{"compound": "VMn", "space_group": "Pm-3m", "method": "r2SCAN", "formation energy [eV/atom]": -0.15}
{"compound": "zinc-blende AlAs", "method": "PBEsol", "shear modulus (Hill average) [GPa]": 39.39, "Young's modulus (Hill average) [GPa]": 100.0, "elastic constant C11 [GPa]": 107.8, "elastic constant C12 [GPa]": 54.52, "elastic constant C44 [GPa]": 51.23, "Poisson's ratio (Hill average)": 0.269, "experiment": "shear modulus 42.4 GPa, Young's modulus 116 GPa, C11 119.9 GPa (zincblende), C12 57.2 GPa (zinc blende, 300 K), C44 57.2 GPa (zinc blende, 300 K), Poisson's ratio 0.27"}